First-principles data

compound, case, theory, remark, vertical ionization energy [eV], adiabatic ionization energy [eV], adiabatic electron affinity [eV], anion vertical detachment energy [eV]
gaseous Ge(OMe)4, name: tetramethoxygermane, B2GP-PLYP-D3(BJ)//ωB97X-D3(BJ), not checked against measurements, 10.36, 9.58, -0.11, 1.91